DFT results

Gd12BiTa3O28 (space group C2/m); r2SCAN (remark: the magnetic order is undecided); net spin moment: 0.64 μ_B/atom
Fe5Al4 (space group No. 139); r2SCAN; net spin moment: 1.38 μ_B/atom
CsGaS2-mC16 (space group C2/c); HSE06+D3; net spin moment: 0.00 μ_B/atom
GaMoO3 (space group No. 15); r2SCAN+U; net spin moment: 0.00 μ_B/atom
LaNiB3O7 (space group No. 67); r2SCAN; net spin moment: 0.00 μ_B/atom
Zr5Co4Ni (space group No. 12); r2SCAN; net spin moment: 0.00 μ_B/atom
Mg3NiO4 (space group Pm-3m); r2SCAN; net spin moment: 0.00 μ_B/atom
NdAuIn (space group No. 189); r2SCAN (remark: 4f moments left out); net spin moment: 0.00 μ_B/atom
perovskite DyVO3; r2SCAN (remark: 4f moments left out; the magnetic order is undecided); net spin moment: 0.40 μ_B/atom
SmAgSi (space group No. 189); r2SCAN (remark: 4f moments left out); net spin moment: 0.00 μ_B/atom
Mn6Si2B (space group No. 189); r2SCAN; net spin moment: 1.97 μ_B/atom
LaWO4 (space group P2/c); r2SCAN+U; net spin moment: 0.00 μ_B/atom
Sc2Sn2O7 (space group No. 59); r2SCAN+rVV10; net spin moment: 0.00 μ_B/atom
HgSb2O6 (space group No. 162); r2SCAN; net spin moment: 0.00 μ_B/atom
CaLaGaMoO6 (space group No. 7); r2SCAN+U (remark: the magnetic order is undecided); net spin moment: 0.20 μ_B/atom
Th2SiI2 (space group P-3m1); vdW-DF3-opt2; net spin moment: 0.00 μ_B/atom
Sr3SbBO3 (space group P63/mmc); HSE06; net spin moment: 0.00 μ_B/atom
Cu4Te3Se (space group No. 25); r2SCAN; net spin moment: 0.00 μ_B/atom
GdRuO4 (space group C2/c); r2SCAN+rVV10; net spin moment: 0.00 μ_B/atom
CuZnGaTe3 (space group No. 8); HSE06; net spin moment: 0.00 μ_B/atom
uzonite (tetraarsenic pentasulfide); r2SCAN+rVV10; net spin moment: 0.00 μ_B/atom
Y3ThAs4 (space group No. 65); r2SCAN+rVV10; net spin moment: 0.00 μ_B/atom
beta-gallium selenide (space group No. 194); optB86b-vdW; net spin moment: 0.00 μ_B/atom
Ba7YCu16O16 (space group I-42m); r2SCANh; net spin moment: 0.00 μ_B/atom
CsLaZnTe3 (space group No. 63); HSE06+D3; net spin moment: 0.00 μ_B/atom
Nd3Ni4Si4 (space group No. 71); r2SCAN (remark: 4f moments left out); net spin moment: 0.00 μ_B/atom
Ti5TaC5O (space group No. 12); r2SCAN; net spin moment: 0.00 μ_B/atom
ScMoGe (space group No. 139); r2SCAN; net spin moment: 0.00 μ_B/atom
Sb2S (space group P-3m1); r2SCAN+rVV10; net spin moment: 0.00 μ_B/atom
Cu2CdGeSeS3 (space group No. 8); r2SCAN; net spin moment: 0.00 μ_B/atom
CdTe (space group P6422); r2SCAN+rVV10; net spin moment: 0.00 μ_B/atom
BiInTe3 (space group No. 11); r2SCAN+rVV10; net spin moment: 0.00 μ_B/atom